When GaAlIn₂B₂N₆ (P1) (under 3 GPa) is calculated with r²SCAN, the maximum first-shell Al–neighbour separation r_max is 1.947 angstrom and the relative volume variation is -1.835 %.

We ran r²SCAN on In₂SbGaAlAs₅ (Cm) (+3% [001] uniaxial strain) and found that its maximum first-shell Al–neighbour separation r_max is 2.519 angstrom and its mean transverse normal strain is -1.085 %.

When Al₃Ga₂As₅ (Cm) (-2.4% [100] uniaxial strain) is calculated with HSE06, the maximum first-shell Al–neighbour separation r_max is 2.456 angstrom and the mean transverse normal strain is 0.502 %.

We ran PBEsol on Al₂BAs₃ (Imm2) (+1% biaxial strain parallel to (100)) and found that its maximum first-shell Al–neighbour separation r_max is 2.482 angstrom and its perpendicular strain ε⊥ along the (100) normal is -0.496 %.

When AgAlTe2 (Pmn21) (+1.6% biaxial strain in the (100) plane) is calculated with r²SCAN, the maximum first-shell Al–neighbour separation r_max is 2.741 angstrom and the perpendicular strain ε⊥ along the (100) normal is -1.423 %.

When GaAl3P2As2 (Pmm2) (at 6 GPa) is calculated with r²SCAN, the maximum first-shell Al–neighbour separation r_max is 2.391 angstrom and the relative volume variation is -6.141 %.

We ran r²SCAN on VAl₃Fe₆Si₂ (Cmmm) (+0.8% [001] uniaxial strain) and found that its maximum first-shell Al–neighbour separation r_max is 2.842 angstrom and its mean transverse normal strain is -0.192 %.

When Al₃Ir₃TiHf₂Mg₃ (Imm2) (-0.75% biaxial strain parallel to (001)) is calculated with r²SCAN, the maximum first-shell Al–neighbour separation r_max is 3.245 angstrom and the perpendicular strain ε⊥ along the (001) normal is 0.976 %.

When ScAl3N4 (Amm2) is calculated with r²SCAN, the maximum first-shell Al–neighbour separation r_max is 1.968 angstrom.

We ran PBEsol on AlFeCr₂ (Pmmm) (+1.2% biaxial strain parallel to (001)) (remark: doubtful) and found that its maximum first-shell Al–neighbour separation r_max is 2.929 angstrom and its perpendicular strain ε⊥ along the (001) normal is -0.798 %.

When GaAlZn₂Ag₂Te₆ (P1) (under 3 GPa) is calculated with HSE06, the maximum first-shell Al–neighbour separation r_max is 2.641 angstrom and the relative volume variation is -5.616 %.

When Al₂NP (Pmn2₁) is calculated with r²SCAN, the maximum first-shell Al–neighbour separation r_max is 2.021 angstrom.